At the optB88-vdW level, W2Mo2Se3Te5 (space group No. 156) (uniaxial [0001] strain of -1%) shows a CBM effective mass of 0.47 m₀.

According to LDA, VSnS4 (space group No. 12) has a density of states within about 0.2 eV of the Fermi energy of 0.531 states/eV per atom and a maximum site-projected spin moment of 0.000 μB.

At the r²SCAN level, Sc2Ni2N3Cl3 (space group No. 187) (remark: doubtful: it includes the strain energy of another functional's geometry) shows a formation energy from the elements of -0.81 eV/atom.

According to GGA-PBEsol, TaNbP2 (space group No. 25) (remark: doubtful) has a mean Fermi velocity ⟨v_F⟩ of 3.442 10⁵ m/s.

At the GGA-PBE level, HfTiGeSi3 (space group No. 5) ((001) biaxial strain, ε = -1.2%) shows an a-axis lattice constant of 4.929 Å, a unit cell dimension b of 8.453 Å, a c-axis length of 5.071 Å, a D_calc of 6.889 g cm⁻³, a mean NN distance of 2.619 Å and a minimum first-shell distance around Ge of 2.610 Å.

According to GGA-PBE, CsSrCl3 (space group No. 1) has a computed band gap of 4.98 eV.

At the GGA-PBEsol level, Ni3Sn2Sb2 (space group No. 8) ((001) biaxial strain, ε = -2.4%) shows a density of states within about 0.2 eV of the Fermi energy of 0.397 states/eV per atom, a strain energy per atom of 12.16 meV/atom and an average in-plane stress (tensile positive) of -4.523 GPa.

At the GGA-PBEsol level, In5Ga3N8 (space group No. 35) (remark: doubtful: the gap is so narrow that the bands may be inverted) shows a directionally averaged hole effective mass (harmonic mean) of 0.082 m₀.